According to r²SCAN+rVV10, (2,4-dimethylpentadienyl)(ethylcyclopentadienyl)ruthenium adsorbed on amorphous Si3N4 with 4.3 NH2 and 4.3 NH per nm² (coverage 0.86 per nm², intact) (remark: one small patch, and a learned potential made the glass; the surface is metastable, as it has a lower form) has a shortest nonbonded Ru···H distance between adsorbate Ru and surface H of 2.87 Å, a largest Ru-C bond length change upon adsorption of -0.032 Å and a largest Δd(C-C) on adsorption of 0.010 Å.
At the r²SCAN+rVV10 level, Ru(EtCp)2 adsorbed on Ge(100)-(2×1), with one H on each dimer atom (coverage 0.78 per nm², intact) shows a shortest nonbonded Ru···H distance between adsorbate Ru and surface H of 3.17 Å and a largest Ru-C bond length change upon adsorption of 0.014 Å.
According to r²SCAN+rVV10, (benzene)(1,3-cyclohexadiene)ruthenium adsorbed on Si(100)-(2×1), with one OH and one H on each dimer, and every OH on the same side of the row (coverage 0.85 per nm², intact) has a shortest nonbonded Ru···H distance between adsorbate Ru and surface H of 2.71 Å, a largest Ru-C bond length change upon adsorption of 0.050 Å and a largest Δd(C-C) on adsorption of 0.012 Å.
At the r²SCAN+rVV10 level, Ru(EtCp)2 adsorbed on amorphous InGaZnO4 with 6.9 OH per nm² (coverage 0.86 per nm², intact) (remark: one small patch, and a learned potential made the glass; the surface is metastable, as it has a lower form) shows a shortest nonbonded Ru···H distance between adsorbate Ru and surface H of 2.60 Å, a largest Ru-C bond length change upon adsorption of 0.028 Å and a largest Δd(C-C) on adsorption of 0.010 Å.
According to r²SCAN+rVV10, Ru(EtCp)2 adsorbed on amorphous Al2O3 with 7.2 OH per nm² (coverage 0.45 per nm², intact) (remark: one small patch, and a learned potential made the glass; the surface is metastable, as it has a lower form) has a shortest nonbonded Ru···H distance between adsorbate Ru and surface H of 2.56 Å and a largest Ru-C bond length change upon adsorption of 0.029 Å.